Calculated properties

MgZrIrRh (F4̄3m, No. 216), lattice fixed to that of MgTiIrRh by HSE => lowest optical phonon frequency at Γ (imaginary shown as negative) 202.8 cm-1
Ru2CoAl3 (Cmmm) by HSE => lowest optical phonon frequency at Γ (imaginary shown as negative) 141.0 cm-1
AgIn₂PSe₂ (I4̄m2, No. 119), -1% (001) biaxial strain by GGA-PBEsol => lowest optical phonon frequency at Γ (imaginary shown as negative) 30.17 cm-1
Ga₂InAsSb₂ (Imm2, No. 44) by vdW-DF-C09 => lowest optical phonon frequency at Γ (imaginary shown as negative) 36.27 cm-1
β-Co₂P₂O₇ by GGA-PBEsol => lowest optical phonon frequency at Γ (imaginary shown as negative) 54.25 cm-1
AgGaCl₃Br (P1, No. 1), +2% uniaxial deformation along [100], cell otherwise fixed by r²SCAN => lowest optical phonon frequency at Γ (imaginary shown as negative) 26.35 cm-1
Cd₃ZnSe₄ (Amm2, No. 38), [010], [100] shear strain component = +1.2% by Stillinger-Weber (force field) => lowest optical phonon frequency at Γ (imaginary shown as negative) 73.39 cm-1
Zn₃Se₂Te (I4̄m2, No. 119) by PET-OMat-S+D3(BJ) (machine-learned potential) => lowest optical phonon frequency at Γ (imaginary shown as negative) 49.53 cm-1
TiTa₂Nb₅ (I4/mmm, No. 139) by PET-OMat-S (machine-learned potential) => lowest optical phonon frequency at Γ (imaginary shown as negative) 86.11 cm-1
Heusler NbRu2Ga (Fm-3m) by HSE => lowest optical phonon frequency at Γ (imaginary shown as negative) 199.0 cm-1
MgSc₂N (P6₃/mmc, No. 194) by PET-OMat-S (machine-learned potential) => lowest optical phonon frequency at Γ (imaginary shown as negative) 38.04 cm-1
Be2CdZnSe4 (R3m) by r²SCAN => lowest optical phonon frequency at Γ (imaginary shown as negative) 38.58 cm-1, ε∞ (isotropic average) 6.064, directionally averaged long-wavelength refractive index 2.463, Δn (ne − no) 0.078
OsPdAs (F4̄3m, No. 216) by optB88-vdW => lowest optical phonon frequency at Γ (imaginary shown as negative) 178.1 cm-1
SrCu₂F₆ (P3̄1m, No. 162), lattice fixed to that of SrNi₂F₆ by r²SCAN (remark: doubtful: the result may have an error that comes from the set-up or the analysis) => lowest optical phonon frequency at Γ (imaginary shown as negative) -1522 cm-1
Nb₄W₂Mo₃ (P3̄m1, No. 164) by GGA-PBEsol => lowest optical phonon frequency at Γ (imaginary shown as negative) 113.4 cm-1, phonon-induced electrical resistivity parallel to the basal plane at 300 K 4.319 μΩ·cm, 300 K lattice-scattering resistivity along c 5.072 μΩ·cm, total EPC strength λ 0.227, electron mean free path (EMFP) at 300 K 18.54 nm
CsRbLa₂O₄ (P6̄m2, No. 187), +3% biaxial strain parallel to (0001), zero out-of-plane strain by r²SCAN => lowest optical phonon frequency at Γ (imaginary shown as negative) 30.72 cm-1, ε∞ (isotropic average) 3.665, directionally averaged long-wavelength refractive index 1.915, Δn (ne − no) -0.129